| formula | space group | case | theory | local magnetic moment on the Co atom in charge state +3, within its PAW sphere [Bohr magnetons] |
|---|---|---|---|---|
| cubic strontium titanium oxide | Pm3̄m | Co_Ti defect | r²SCAN | 1.38 |